Simulation summary

Within r²SCAN+rVV10 with HSE06 band edges, In2Se3-oct on InSe is found to have an Ec(In2Se3-oct) - Ec(InSe) of -1.21 eV.